BeHfN2 (space group P3m1) / r2SCAN / atomic volume 10.4 Å³ per atom
ScTc2 (space group Fd-3m) / r2SCAN / formation energy per atom -0.29 eV atom⁻¹
BiRb2 (space group Pnma) / r2SCAN / atomic volume 46.3 Å³ per atom
ScSiSe (space group P4/nmm) / r2SCAN / atomic volume 18.8 Å³ per atom
AlGa2LiMg6Te9 (space group P2/c) / r2SCAN+rVV10 / formation energy per atom -0.85 eV atom⁻¹
BaLiSb (space group P63/mmc) / HSE06 with spin-orbit coupling where it matters / CBM effective mass 0.38 mₑ
Cu3GaTe4 (space group I-42m) / r2SCAN+rVV10 / magnetic moment per atom 0.00 μB/atom
O6Tm3Y (space group Ibca) / HSE06 / formation energy per atom -3.78 eV atom⁻¹